Simulation summary

optB88-vdW predicts that a neutral N interstitial in Y2Pt3AlSi4 [P-4m2] (30-atom cell) has a mean density of states in a window of roughly ±0.4 eV centred on EF of 0.318 states/eV per atom.
DFT (PBEsol) predicts that rhombohedral Co3PtSc2 [R-3m] has a mean density of states in a window of roughly ±0.4 eV centred on EF of 1.021 states/eV per atom, a spin polarization P close to the Fermi level of -32.81 %, a polycrystalline shear modulus in the Voigt-Reuss-Hill approximation of 72.78 GPa, a polycrystalline Young's modulus (Hill) of 190.8 GPa, a C11 of 274.1 GPa and a C12 of 140.1 GPa.
vdW-DF2 gives the point defect Co(Ir) (next to 6 Ga and 7 Ir) in monoclinic GaIr2 [P2/m] (on 1 of 16 sublattice sites) a mean density of states in a window of roughly ±0.4 eV centred on EF of 0.619 states/eV per atom.
DFT (PBEsol) predicts that the point defect Vac(O)^{0} (3-fold site) in monoclinic NbO4V [C2/c] (24-atom supercell) (remark: doubtful: the moment doesn't fit the electron count, so bands are partly filled on this k-mesh) has a mean density of states in a window of roughly ±0.4 eV centred on EF of 0.448 states/eV per atom, a spin polarization P close to the Fermi level of 43.48 %, a total magnetization of the cell of 7.28 Bohr magnetons and a largest atomic spin magnetic moment of 1.426 Bohr magnetons.
DFT (r2SCAN) predicts that the point defect Y(i)^{0} in trigonal AlCuMg3PtY3 [P3] (27-atom supercell) has a mean density of states in a window of roughly ±0.4 eV centred on EF of 0.564 states/eV per atom.
DFT (PBEsol) gives a neutral O vacancy (site 1 of 3) in BaRuCoO5 [C2/c] (32-atom cell) (remark: doubtful: the moment doesn't fit the electron count, so bands are partly filled on this k-mesh) a mean density of states in a window of roughly ±0.4 eV centred on EF of 0.607 states/eV per atom, a spin polarization P close to the Fermi level of -10.08 %, a total magnetization of the cell of 6.548 Bohr magnetons and a largest atomic spin magnetic moment of 2.177 Bohr magnetons.
DFT (PBEsol) predicts that Ge substituting for Sn (site 2 of 2) in CdSn3Se4 [P4/mmm] (1 in 12) has a mean density of states in a window of roughly ±0.4 eV centred on EF of 0.141 states/eV per atom.
DFT (r2SCAN) predicts that the point defect Co(Al) (next to 9 Al and 3 Mo) in monoclinic Al5Mo [C2/c] (on 1 of 30 sublattice sites) has a mean density of states in a window of roughly ±0.4 eV centred on EF of 0.231 states/eV per atom, a spin polarization P close to the Fermi level of -13.16 %, a total magnetization of the cell of 1.478 Bohr magnetons and a largest atomic spin magnetic moment of 1.336 Bohr magnetons.
DFT (r2SCAN) predicts that TiNiGe [P-62m] has a mean density of states in a window of roughly ±0.4 eV centred on EF of 0.638 states/eV per atom.
rev-vdW-DF2 predicts that the point defect Ag(i)^{0} in tetragonal Ag4LaMg5 [P4/mmm] (40-atom supercell) has a mean density of states in a window of roughly ±0.4 eV centred on EF of 0.393 states/eV per atom.
SG4 predicts that the point defect Cu(i)^{0} in hexagonal AlCuMg14 [P-6m2] (48-atom supercell) (remark: doubtful) has a mean density of states in a window of roughly ±0.4 eV centred on EF of 0.353 states/eV per atom.
DFT (PBEsol) gives In substituting for Si in FeSi [Pm-3m] (1 in 16) (remark: doubtful: the average over energy may be far from the value at the Fermi level itself, and can even change the other way) a mean density of states in a window of roughly ±0.4 eV centred on EF of 0.330 states/eV per atom.
r2SCAN+SOC gives Cu3AsTe4 [I-42m] a mean density of states in a window of roughly ±0.4 eV centred on EF of 0.369 states/eV per atom.
DFT (PBEsol) gives the point defect Sn(P)^{0} in tetragonal PSnSr4 [P4/mmm] (24-atom supercell) a mean density of states in a window of roughly ±0.4 eV centred on EF of 0.398 states/eV per atom.
DFT (LDA) gives monoclinic NTiZr [C2/m] a mean density of states in a window of roughly ±0.4 eV centred on EF of 0.792 states/eV per atom.
hybrid DFT (HSE06) gives monoclinic C2HfN2Nb3 [Cm] a mean density of states in a window of roughly ±0.4 eV centred on EF of 0.293 states/eV per atom.
mBEEF predicts that the point defect Pt(Rh)^{0} in tetragonal PtRh [I4_1/amd] (32-atom supercell) has a mean density of states in a window of roughly ±0.4 eV centred on EF of 1.498 states/eV per atom.
OFR2 predicts that MgAu2Zn [Immm] has a mean density of states in a window of roughly ±0.4 eV centred on EF of 0.242 states/eV per atom.
DFT (LDA) predicts that Cu2Ge [P4/nmm] has a mean density of states in a window of roughly ±0.4 eV centred on EF of 0.331 states/eV per atom.
HISS predicts that Cd substituting for Pd in TiPdAu6 [C2/m] (1 in 4) has a mean density of states in a window of roughly ±0.4 eV centred on EF of 0.362 states/eV per atom.
HISS gives a neutral Rh-on-Ge antisite in Rh2Ga2Ge [P-3m1] (30-atom cell) a mean density of states in a window of roughly ±0.4 eV centred on EF of 0.348 states/eV per atom.
DFT (LDA) predicts that the point defect Sr(Mo) in A15 Mo3Si (on 1 of 24 sublattice sites) has a mean density of states in a window of roughly ±0.4 eV centred on EF of 0.518 states/eV per atom.
r2SCAN+rVV10 gives tetragonal Nb8Pb [I4/mmm] a mean density of states in a window of roughly ±0.4 eV centred on EF of 0.997 states/eV per atom.
TM gives tetragonal S4Sc3 [I4/mmm] a mean density of states in a window of roughly ±0.4 eV centred on EF of 0.306 states/eV per atom.